Q: What does HSE06 on r2SCAN+rVV10 geometries give for wurtzite GaN with Ca on 4.17% of the cation sites and Si on 4.17% of the cation sites (stress-free, one quasi-random Ga44Ca2Si2N48 cell) (remark: this method missed its lab check)?
A: The calculated band gap (counting any defect levels) is 3.22 eV.

Task: estimate the HSE06 + Boltzmann transport with a constant mean free path result for delta-NbNi3 (DFT-r2SCAN optimised structure, a0 < c0 < b0) (remark: not checked against measurements).
Answer: transverse orbital magnetoresistance Δρ/ρ (averaged over three axes, with field times mean free path at 100 T nm) 0.91 %, transverse orbital magnetoresistance Δρ/ρ (averaged over three axes, with field times mean free path at 1000 T nm) 30 %, longitudinal orbital magnetoresistance Δρ/ρ (averaged over three axes, with field times mean free path at 100 T nm) 0.43 % and longitudinal orbital magnetoresistance Δρ/ρ (averaged over three axes, with field times mean free path at 1000 T nm) 9.8 %

Task: estimate the r2SCAN meta-GGA result for an O atom (bonded to 1 In, 1 Ga and 1 Zn; 2.75 Å from the defect) at interstitial H (charge +1; as a hydroxyl; nearest metals Zn at 2.5 Å, Zn at 2.6 Å, In at 2.6 Å, In at 2.6 Å and In at 2.8 Å) in In-Ga-Zn oxide (amorphous, 5:1:6 metal atomic ratio) (remark: such values missed their lab check; a learned potential made the glass).
Answer: quadrupole coupling C_Q of ¹⁷O 4.04 MHz and field-gradient asymmetry η 0.68

Task: estimate the HSE06 hybrid DFT result for a-In-Ga-Zn-O (In:Ga:Zn = 2:1:2) containing an O_i defect (at a site where it rests at charge 0 as a peroxide ion, with O bonded to Zn at 1.99 Å, Zn at 2.05 Å, and O bonded to Ga at 2.10 Å, In at 2.24 Å, Zn at 2.25 Å) (remark: a learned potential made the glass; not checked against measurements, and a related check on crystals missed; the RPA puts such levels lower in energy; one site in one model).
Answer: transition level below conduction band (0/-2) 0.69 eV

Q: What does DFT-LDA give for Nd-doped tetragonal (P42/nmc) HfO2 with Nd on 6.25% of cation sites and compensating vacancies on 1.56% of O sites (Hf30Nd2O63 SQS supercell, one configuration, matched to the polar phase's (111) plane at +2% biaxial strain, own lowest-energy orientation) (remark: not checked against measurements; the tetragonal cell is distorted, and is tetragonal only on average)?
A: The mean optical permittivity is 5.09.

Q: What does transition-state theory on rev-vdW-DF2//r2SCAN+rVV10 give for the reaction GeH4(g) + Cl* → GeH3* + HCl(g) (exchange with a surface group; the two bonds swap partners) at a surface Ge atom next to Ge on Cl-covered Si(001)-2×1 (A = 2.36 nm² per surface cell) (remark: not checked against measurements)?
A: The log10 of the rate of crossing the barrier in s⁻¹ (from the gas at 1 Torr, per free site, 400 °C) is -6.7, the log10 of the rate of crossing the barrier in s⁻¹ (from the gas at 1 Torr, per free site, 600 °C) is -4.4, the log10 of the rate of crossing the barrier in s⁻¹ (from the gas at 1 Torr, per free site, 800 °C) is -2.9 and the log10 of the rate of crossing the barrier in s⁻¹ (from the gas at 1 Torr, per free site, 1000 °C) is -1.9.

Q: What does transition-state theory on HSE06-D3(BJ)//r2SCAN+rVV10 give for the reaction HfCp2Cl2 → Hf(C5H5)2Cl* + Cl* (HfCp2Cl2 = dichlorobis(cyclopentadienyl)hafnium) on non-crystalline Al2O3 with 7.2 surface OH groups per square nanometer (lateral cell area 1.11 nm², under 10 Pa of gas) (remark: r2SCAN+rVV10 missed its lab check on sticking probabilities; one patch of a glass that a learned potential made; the slab has a lower form)?
A: The log10 of the rate constant of the reaction from the adsorbed state in s⁻¹ (250 °C) is 10.7.

Task: estimate the RPBE//r2SCAN+rVV10 result for the reaction Sn(acac)2* + F* + Hacac(g) → Sn(acac)3* + HF(g) at a top Sn atom (originally bonded to 6 F) on SnF4(001) (surface area of 1.65 nm² per cell) (remark: not checked against measurements; a state may be metastable; crowded by its periodic images).
Answer: reaction energy of the ligand's uptake 1.63 eV